First-principles data

crystal	space group	case	functional	remark	result
amorphous InGaZnO4 (cooled at 3 K/ps)	-	-	TASK	a learned potential made the glass; not checked against measurements	mean electron effective mass 0.290 m_e
Ru adatom on pseudomorphic 2 ML Co/Cu(111)	-	-	DFT (PBEsol)	the added element's arrangement is assumed	distance to the nearest Co atom (at its lowest site) 2.30 Å; height above the clean surface's outermost atom (at its lowest site) 1.72 Å; Bader charge (at its lowest site) -0.11 e; magnitude of its Hirshfeld spin moment (at its lowest site) 1.78 μB; energy in the hcp hollow less that in the fcc hollow -0.083 eV
a-HfO₂ with a surface OH coverage of 6.7 per nm²	-	reaction O-H* + HfCp2Cl2 → O-Hf(C5H5)2Cl* + HCl (HfCp2Cl2 = dichlorobis(cyclopentadienyl)hafnium) at a full inhibitor layer of acetic acid (bound by AcOH + OH* → C2H3O2* + H2O; 6.7 per nm²), less one molecule per cell,, 1.19 nm² cell	optB88-vdW//r2SCAN+rVV10	not checked against measurements; a lower path may exist; a surface atom is drawn up, over an unknown barrier; an unconfirmed saddle; one patch of a glass that a learned potential made	transition-state energy (relative to the separated reactants) 0.97 eV; activation barrier (from the adsorbed state) 1.94 eV; shift of the transition-state energy by the inhibitor (inhibited less uninhibited surface, each at its best site) 1.65 eV
N(CH₃)₃ on Mo(110)	-	1.12 nm² cell	r2SCAN+rVV10//rev-vdW-DF2	-	mean adsorption energy per adsorbate (negative if bound) (0.9 per nm²) -1.34 eV; mean adsorption energy per adsorbate (negative if bound) (1.8 per nm²) -1.24 eV; mean adsorption energy per adsorbate (negative if bound) (2.7 per nm²) -1.10 eV; mean adsorption energy per adsorbate (negative if bound) (3.6 per nm²) -0.91 eV
α-cristobalite SiO₂(101) with a surface NH₂ density of 4.9 nm⁻²	-	band of the rock of NH2 bonded to Si (4 modes per cell) at the reacting site after the step N-H* + HfCl4 → N-HfCl3* + HCl, 1.6 nm² cell	rev-vdW-DF2	not checked against measurements; one of several forms of this termination; the product may have lower forms; less sure, as it couples to atoms that were held	infrared intensity (per cell, field normal to the surface) 5.0 km/mol
a-Al₂O₃ with a surface OH coverage of 7.2 per nm²	-	tetrakis(dimethylamido)molybdenum adsorbed on a full inhibitor layer of bis(dimethylamino)dimethylsilane (bound by SiMe2(NMe2)2 + H* → SiC4H12N* + C2H7N; 1.8 per nm²), less one molecule per cell,, 1.11 nm² cell, gas at 10 Pa	transition-state theory on rev-vdW-DF2//r2SCAN+rVV10	not checked against measurements; its electronic state is in doubt; one patch of a glass that a learned potential made; the slab has a lower form; with estimated vibrations	log10 of the equilibrium fractional coverage by the intact molecule, ignoring reactions (250 °C) -9.3
gas-phase reaction RuCpI(CO)2 → RuCp(CO)2 + I	-	-	ωB97M(2)//PBE0-D3(BJ)	not checked against measurements	bond dissociation enthalpy at 298 K 258.1 kJ/mol
gaseous chd⁺	-	doublet, cation of: 1,3-cyclohexadiene	ωB97X-D3(BJ)	-	least positive Hirshfeld charge on one CH group 0.13 e; most positive Hirshfeld charge on one CH group 0.21 e; Hirshfeld charge on each CH2 group 0.16 e; lowest Hirshfeld spin population on one CH group 0.11; highest Hirshfeld spin population on one CH group 0.31; Hirshfeld spin population on each CH2 group 0.09
ZB gallium(III) arsenide	-	F(As), neutral, F relaxed off the site, like an interstitial beside a vacancy, 1e20 defects/cm³	r2SCAN + T-matrix and Boltzmann transport	this method missed its lab check	mean phonon-defect scattering rate (0.5 THz) 0.12 ns⁻¹; mean phonon-defect scattering rate (1 THz) 2.3 ns⁻¹; mean phonon-defect scattering rate (1.5 THz) 24 ns⁻¹; mean phonon-defect scattering rate (2 THz) 61 ns⁻¹; mean phonon-defect scattering rate (3 THz) 82 ns⁻¹; mean phonon-defect scattering rate (4 THz) 130 ns⁻¹
bare CoSi2(111), ending in a Si-Co-Si trilayer	-	C atom (in C8H21N2Si; bonded to N and 3 C; C-N 1.48 Å, C-C 1.52 to 1.53 Å) of reacted SiH2(NHtBu)2 (split into C8H21N2Si (on Co and Si) and H (on Co and Si)), coverage 0.91 per nm²	r2SCAN on r2SCAN+rVV10 geometries	other products may be lower; the hole is probably overscreened in this small cell; a charge-transfer final state, so the main line may lie higher	Bader charge of C (with the core hole, counting its charge) -0.68 e; adsorbate's gain of Bader electrons with the core hole (which overstates the charge transfer) 0.46
O vacancy in the near-interface region of SiO₂ on polar-face 4H-SiC	-	3.8 Å into the amorphous SiO2 from interface 2, the C face, (000-1), of 4H-SiC against SiO2, at a site bonded to 2 Si	hybrid DFT (HSE06)	one site in one model; this method missed its lab check	transition level above valence band of 4H-SiC (+2/0) 1.47 eV; transition level below conduction band of 4H-SiC (+2/0) 1.67 eV; transition level above valence band of amorphous SiO2 (+2/0) 3.68 eV; transition level below conduction band of amorphous SiO2 (+2/0) 3.79 eV
initially bare TiN(100), after adsorbing 16.8 H per nm²	-	removal of one surface atom as NH3(g), 0.71 nm² cell	r2SCAN+rVV10	not checked against measurements; a rebuilt layer, which a real surface needn't reach; an upper bound	removal energy (at the easiest site found, with any ligands taken from the surface) 1.54 eV
tetragonal Ta₃Ge	I-4, #82	r2SCAN structure	HSE06 + Boltzmann transport with a constant mean free path	the same calculation in r2SCAN missed its lab check	apparent carrier density from the size of the mean Hall coefficient at 295 K 0.393 ×10²² cm⁻³; Hall mobility at 295 K per nm of mean free path 4.16 cm²/(V s)
the reaction Ta(CH3)3Cl2* → Ta(CH2)(CH3)2Cl2* + H* on N-terminated ε-TaN(10-11)	-	-	harmonic transition-state theory on RPBE//rev-vdW-DF2	it probably has a faster way to split	log10 of the forward rate constant in s⁻¹ (200 °C) 9.8; log10 of the forward rate constant in s⁻¹ (300 °C) 10.4; log10 of the forward rate constant in s⁻¹ (400 °C) 10.8; log10 of the backward rate constant in s⁻¹ (300 °C, per site at unit coverages) 0.3; log10 of the reaction probability per collision from the gas (300 °C) 0.0
bilayer of a-HfO₂ on top of a-SiO₂	-	Si atom (bonded to 4 O at 1.58 to 1.64 Å; 5.3 Å into the amorphous SiO2 from the interface) in a stack	hybrid DFT (HSE06)	one small model of the interface	intrinsic-atomic-orbital (IAO) charge of Si (ground state) 1.85 e
H-terminated Si₀.₅Ge₀.₅(100)-(2×1) with one H per dimer atom	-	etch step (*Ge)(*GeH)(*Si)Si(OH) + H2O(g) → (*Ge)(*GeH)Si(OH)2 + *SiH (H2O breaking the Si-Si back bond), at the Si that starts bonded to O at 1.66, Si at 2.36, Ge at 2.40 and Ge at 2.47 Å, whose 2.36 Å bond breaks, 1.22 nm² cell	HSE06-D3(BJ)//r2SCAN+rVV10 with a ωB97M-V cluster correction	not checked against measurements; one random arrangement of the alloy	adsorption energy before reaction (negative if bound) -0.47 eV; reaction energy (from the separated reactants to the product) -0.54 eV